Computed values

At the HSE06-D3(BJ)//r2SCAN+rVV10 level, the etch step (*NH)2(*O)SiF + CH3F(g) → (*NH)2SiF2 + *OCH3 (CH3F breaking the Si-O back bond; NH in place of two of the site's O neighbours) on α-cristobalite SiO2(101) surface with 4.9 single silanols/nm² (simulation box with 1.63 nm² in-plane area) shows a calculated Eg of the thin slab before reaction, surface states included of 6.77 eV, a slab valence band maximum (VBM) including surface states, relative to vacuum, before reaction of -8.09 eV, a slab LUMO energy vs. vacuum before the reaction step of -1.32 eV, a calculated thin-slab E_gap incl. surface states after reaction and desorption of any volatile product of 6.75 eV, a vacuum-aligned highest occupied level of the product slab, free of gaseous products of -8.06 eV and a bottom of the slab's unoccupied states relative to vacuum at the end of the step, with any evolved gas removed of -1.30 eV.